First-principles data

- orthorhombic NaGdTi2O6 (space group Pmn21): r2SCAN+U (remark: the magnetic order is undecided) maximum local magnetic moment 6.87 Bohr magnetons, spontaneous magnetization 0.73 T, energy change from FM to the most stable non-FM ordering 0.0 meV per magnetic atom
- tetragonal CuZn2InSe4 (space group I-42m): a photodiode's simulation (drift-diffusion, with HSE06's gap and carriers and r2SCAN's spectrum) η × f_3dB 0.00 GHz, quantum efficiency under 980 nm illumination 0.00 %